First-principles data

Within GGA-PBEsol, triclinic Ga2Al2Te5Se [No. 1] (remark: doubtful) is found to have an average high-frequency dielectric constant of 9.336 and a mean long-wavelength refractive index of 3.055.
rhombohedral RbCa2O6At [No. 148] was studied in r²SCAN, where its average volume per atom equals 16.8 Å^3/atom.
Within rVV10, tetragonal BaPbGa2Al2Se8 [No. 89] (remark: doubtful: it includes the strain energy of another functional's geometry) is found to have a ΔH_mix relative to PbGaAlSe4 (P4/nbm) and BaGaAlSe4 (P4/nbm) of 2.226 meV atom⁻¹.
trigonal ZrTaSnTe6 [No. 156] was studied in rev-vdW-DF2, where its density of states N(E) averaged over approximately EF ± 0.2 eV equals 0.533 states/eV per atom.